DFT (LDA) gives the GaZnZr₄C₂(11-20) surface [P-6m2] (6.6 Å slab) an average DOS within approximately ±0.2 eV of the Fermi level of 0.744 states/eV per atom.